First-principles data

The band of the skeletal bend at CH bonded to two C and Hf (the lower in wavenumber of 2 such; 2 modes per cell) at the reacting site after the step N-H* + HfCp(NMe2)3 → N-Hf(C5H5)(NMe2)2* + HNMe2 on (0001)-oriented β-Si3N4 with 6.0 NH2 and 6.0 NH surface species per nm² (1.5 nm² supercell) was studied in r2SCAN+rVV10 (remark: such values missed their lab check in r2SCAN+rVV10; the product may have lower forms), where its position of the band's lowest-lying mode in the harmonic approximation equals 631 cm-1 and its highest harmonic normal-mode frequency within the band equals 635 cm-1.